isolated system of one neutral oxygen atom and one neutral molybdenum atom, head-on impact, CM-frame energies, lowest electronic state obtained by scalar-relativistic ωB97M-V (remark: not checked against measurements) -> minimum interatomic separation R_min in a collision at 1000 eV 0.437 Å, minimum interatomic separation R_min in a collision at 3000 eV 0.2853 Å
the aqueous cleavage of the Sn-O bond of Sn(OH)3-OSi(OH)3 (a cluster model of a silicate of Sn) by HCl, 3 further explicit waters, etchant at 1 mol/L, its parts already together, a path on which the metal first binds the new group by PBE0-D3(BJ)/SMD//B3LYP-D4 (remark: this method missed its lab check; the metal has fewer neighbors than in many solids, so may react far more easily than its film; the metal may hold too few waters; ωB97M-V's barriers on metals are below measured ones; forms with a further bridge, which can be much lower, were left out) -> effective activation Gibbs energy at 25 °C (maximum rise above the lowest preceding minimum, reactants included) 43.6 kJ mol⁻¹, log10 of the Eyring rate constant per bond (s⁻¹) at 25 °C and 1 M preassociated etchant 5.1
quartz (silicon dioxide) (P3₂21), substitutional magnesium on the silicon site paired with a missing oxygen atom, charge +1, spin 1/2, about C1 symmetry, nucleus: O with 2 Si at 1.59 to 1.61 Å, 2.56 Å from the atom with the most spin by r2SCAN on HSE06 geometries (remark: HSE06, which gave the structure, may spread the hole too far; in a test radical the isotropic part was over 25% off the all-electron value) -> isotropic ¹⁷O HFCC -6.75 MHz, ¹⁷O dipolar hyperfine coupling T (A∥ = a_iso + 2T) -7.35 MHz
amorphous multicomponent oxide with In, Ga and Zn cations in a mole ratio of 1:1:4, Zn atom (bonded to 5 O; to 4 O without the defect; 2.74 Å from the defect) at interstitial H (charge +1; as a hydroxyl; nearest metals Zn at 2.3 Å, Zn at 2.4 Å, Zn at 2.4 Å, Zn at 2.6 Å and Zn at 2.7 Å) by DFT-r2SCAN (remark: such values missed their lab check; a learned potential made the glass; includes a lasting rearrangement of the glass) -> C_Q(⁶⁷Zn) 22.5 MHz, electric-field-gradient (EFG) asymmetry η 0.70
α-aluminium oxide (R3̄c), substitutional bromine on the oxygen site, total magnetic moment 0 μB for q = +5 and 1 μB for q = +4 by DFT-HSE06 (remark: it has rearranged away from the named sites; one charge is never the lowest (negative U); an unsure charge correction; such values missed their lab check) -> free-to-bound emission linewidth at 0 K (electron capture in charge state +5) 0.71 eV
bare (110)-oriented surface of rutile-structured TiO₂, surface Ti atom (bonded to 6 O; 1.1 Å below the surface's top heavy atom; one of 6 alike) by PBEsol ΔSCF on r2SCAN+rVV10 geometries (remark: its calibration, in a metal, may not carry over; less sure for a transition metal in a compound) -> titanium 2p3/2 ionisation energy referred to the vacuum level and calibrated against one measured line 462.82 eV
3C-silicon carbide, substitutional molybdenum on the carbon site, q = +2, Mo relaxed off-site, no electron–phonon scattering, defect density 1e20 cm⁻³, T = 300 K, relaxation time approximation by PBEsol (partly with r2SCAN force constants) + T-matrix and Boltzmann transport (remark: the same calculation in r2SCAN missed its lab check on dopants that give free carriers; the defect's scattering is probably a little low; may not be converged in the phonon mesh; from a small supercell, whose images affect the defect strongly) -> frequency below which phonons contribute 50% of κL 1.8 THz, phonon MFP at 50% thermal conductivity accumulation 2400 nm
Ru(0001) fully covered with fcc-site H, N atom (bonded to 3 Ru of the surface) of adsorbed atomic N, adsorbed at a surface density of 0.99 × 10¹⁴ per cm² by r2SCAN ΔSCF on r2SCAN+rVV10 geometries (remark: not checked against measurements; at best metastable, as a reacted form is lower; a bond of the surface opens) -> ΔEB(N 1s) relative to N bound to 3 H in NH₃(g), with the adsorbate-free work function φ added to the Fermi-referenced EB -4.04 eV, N 1s BE shift due to initial-state effects, relative to N with bonds to 3 H in NH₃ vapor, with the adsorbate-free surface's WF added 2.00 eV, core-hole relaxation component of the nitrogen 1s binding energy shift relative to N bonded to 3 H in an isolated NH₃ molecule, vacuum-aligned by adding the work function of the adsorbate-free slab -6.04 eV
AlH2Cp adsorbed on Al/Ni-terminated NiAl(110) by RPBE//rev-vdW-DF2 (remark: the same calculation in rev-vdW-DF2 missed its lab check on binding energies; some starts fell apart, so it may be short-lived) -> ΔG of adsorption at 200 °C and a pressure of 10 Pa, harmonic adsorbate model -0.02 eV, ΔG of adsorption at 300 °C and a pressure of 10 Pa, harmonic adsorbate model 0.24 eV, ΔG of adsorption at 400 °C and a pressure of 10 Pa, harmonic adsorbate model 0.49 eV
polar Pca2₁ phase of Hf₀.₅Zr₀.₅O₂ with 12.5 cat.% Gd and compensating vacancies on 3.12% of O sites, (001) growth plane, 0% biaxial strain, disorder represented by a single quasi-random Hf₁₄Zr₁₄Gd₄O₆₂ supercell by DFT-PBEsol (remark: not checked against measurements) -> mean static k value at fixed strain 25.6, low-frequency dielectric constant along the growth direction at constant strain 28.9, orientationally averaged ε∞ 5.17, static dielectric constant along the long a axis at fixed strain 21.9, b-axis static k value at fixed strain 26.0, low-frequency dielectric constant along [001], the polar axis, at constant strain 28.9
cubic gallium(III) arsenide, substitutional oxygen on the arsenic site paired with a missing gallium atom, lowest formation energy configuration for each q by DFT-HSE06 -> (-/0) CTL above the VBM 0.26 eV, pressure coefficient of the (0/-1) transition level relative to the valence band maximum -8 meV/GPa, pressure dependence of the (0/-1) level depth below EC, d(EC − ET)/dP 126 meV/GPa
amorphous oxide of Ga and Zn in the atomic ratio 1:1, O atom (of a hydroxyl; neighbours Ga at 1.90 Å (which has 3 O), Ga at 2.02 Å (5 O); H at 0.976 Å; 0.98 Å from the defect) at an O vacancy holding two H (charge +2; as one H on metal and a hydroxyl; the missing O was bonded to 2 Ga and 2 Zn; nearest metals Ga at 1.8 Å, Zn at 2.6 Å, Zn at 2.9 Å, Ga at 3.0 Å and Zn at 3.1 Å) by LAK on r2SCAN geometries (remark: such values missed their lab check; a learned potential made the glass) -> ¹⁷O quadrupole coupling constant (C_Q) 6.94 MHz, electric-field-gradient (EFG) asymmetry η 0.78
a-Si₃N₄ surface bearing 4.3 NH₂ groups and 4.3 NH groups per nm², reaction [C2H3O2]* + Hf(MeCp)2Me2 → Me* + [C2H3O2]Hf(MeCp)2Me (Hf(MeCp)2Me2 = dimethylbis(methylcyclopentadienyl)hafnium) at a full inhibitor layer of acetic acid (bound by AcOH + NH2* → C2H3O2* + NH3; 4.3 per nm²), less one molecule per cell,, lateral cell area 1.16 nm², under 10 Pa of gas by transition-state theory on ωB97M-V//r2SCAN+rVV10 (remark: not checked against measurements; its edge-sharing tetrahedra may be unusually reactive; one patch of a glass that a learned potential made; the slab has a lower form; with estimated vibrations) -> kB T² d ln k_des/dT for the gaseous product at 250 °C 0.87 eV, base-10 logarithm of the product desorption rate constant in s⁻¹ at 250 °C 10.9
one Sc atom on free-standing pristine monolayer 1T-PtS2 by RPBE on r2SCAN+rVV10 geometries (remark: not checked against measurements; a trap on the path costs more to leave) -> through-plane migration barrier across the sheet from the landing site 0.55 eV
isolated system of one neutral neon atom and one neutral rubidium atom, ΔE = E_pair − ΣE_atom, lowest electronic state identified by scalar-relativistic Hartree-Fock (remark: not checked against measurements) -> two-body interaction energy at 1.8 Å separation 4.207 eV, two-body interaction energy at 2 Å separation 2.011 eV, two-body interaction energy at 2.2 Å separation 0.977 eV, two-body interaction energy at 2.4 Å separation 0.498 eV, two-body interaction energy at 2.6 Å separation 0.278 eV, two-body interaction energy at 2.8 Å separation 0.174 eV
Ag_4 on clean monoclinic HfO₂(1̄11), unreacted with the surface by rev-vdW-DF2 (remark: the same calculation in r2SCAN+rVV10 missed its lab check) -> energy of the heaped or upright form less the flat-lying form 0.12 eV